Calculated properties

| compound | functional | remark | ΔH‡(298 K) relative to separated reactants on the doublet surface [kJ/mol] |
|---|---|---|---|
| homogeneous gas reaction SiHCl3 + CH3 → SiHCl2 + CH3Cl (abstraction route) | ωB97M-V//ωB97X-D3(BJ) | this method missed its lab check on activation energies | 139.3 |